First-principles data

| crystal | system | functional | remark | result |
|---|---|---|---|---|
| hydroxylated α-cristobalite SiO2(101) (4.9 OH/nm², single silanols) | etch step (*O)SiF2(CH3) + HF(g) + H2O(g) → *OH + H2O(g) + SiF3(CH3)(g) (HF breaking the last Si-O back bond, with H2O as the proton's relay), 1.63 nm² cell | r2SCAN+rVV10 | charges from the smooth valence density | AIM atomic charge of the reacting Si at the TS geometry 3.16 e; AIM atomic charge of the reacting F at the TS geometry -0.85 e |
| β-Si3N4(0001) with 6.0 Si-H and 6.0 NH per nm² | etch step (*N)2(*NH)SiH + HCl(g) → (*N)(*NH)SiHCl + *NH (HCl breaking the Si-N back bond (to *N)), 1.50 nm² cell | r2SCAN+rVV10 | charges from the smooth valence density | AIM atomic charge of the reacting Si at the TS geometry 2.88 e; AIM atomic charge of the reacting N at the TS geometry -1.96 e; AIM atomic charge of the reacting Cl at the TS geometry -0.78 e; AIM atomic charge of the reacting H at the TS geometry 0.43 e |